Simulation summary

Al$_{5}$CoCu$_{2}$Ru (010) surface in Imm2, 6.2 Å thick by PBEsol+DMFT → largest lasting moment of a d shell in the paramagnet 0.474 μB, largest instantaneous moment of a d shell 1.501 μB, mass enhancement of the quasiparticles 1.332
TaMo4CN4 in P3m1 by PBEsol+DMFT → largest lasting moment of a d shell in the paramagnet 0.114 μB, largest instantaneous moment of a d shell 1.698 μB